With harmonic transition-state theory on rev-vdW-DF2, we obtain for the reaction Ru(Me-amd)2(CO)2* → Ru(Me-amd)(CO)2* + Me-amd* on Ru(10-15) precovered with 10.6 B per nm² (1.69 nm² cell, Me-amd: N,N'-dimethylacetamidinate) (remark: this method missed its lab check on clean surfaces' barriers; the surface itself rearranges; the search may have missed a lower arrangement of the layer; only an estimate, as no saddle converged; may be too fast, as any rise to the separated fragments isn't counted) a log₁₀ of the surface reaction probability per collision from the gas phase at 300 °C of 0.0.

Calculations on the reaction MoH2(EtCp)2* → MoH2(cyclo[C(CHCH3)CHCHCHCH])(EtCp)* + H* on Mo(110) precovered with 9.1 NH per nm² (slab cell with a surface area of 1.75 nm²) with harmonic transition-state theory on optB88-vdW//rev-vdW-DF2 (remark: the same calculation in rev-vdW-DF2 missed its lab check on clean surfaces' barriers; the layer has a lower arrangement that the search missed; the layer rearranges into a higher form than its reference, and a lower one may exist; may be too fast, as any rise to the separated fragments isn't counted) yield a log₁₀ of the reaction probability per gas-surface collision at 300 °C, without blocking by the layer of 0.0.